DFT results

With r²SCAN+rVV10, we obtain for adsorption structure of CF₃COOH on bare, non-hydroxylated m-ZrO₂(-111) (coverage 0.75 per nm², intact) (remark: at best metastable, as a reacted form is lower in r2SCAN+rVV10; a bond of the surface opens) a shortest O(adsorbate)-Zr(surface) bond length of 2.07 Å, a shortest C(adsorbate)-O(surface) bond length of 1.40 Å, a closest H···O hydrogen-bonding contact from adsorbate O-H to the acceptor O of 1.88 Å, a largest Δr(C–O) upon adsorption of 0.138 Å, a largest Δr(O–H) upon adsorption of 0.019 Å and a largest Δr(C–F) upon adsorption of 0.014 Å.